At the DFT-r2SCAN level, cubic Laves phase Al₂Lu (Fd3̄m, #227) shows a phonon cutoff energy of 53 meV.

According to DFT-r2SCAN, D019 YAl3 (P63/mmc) has a phonon cutoff energy of 41 meV.

According to DFT-r2SCAN, TlSc₃B (Pm3̄m, #221) has a phonon cutoff energy of 65 meV.

At the DFT-r2SCAN level, AlAuPr (Pnma, #62) shows a phonon cutoff energy of 33 meV.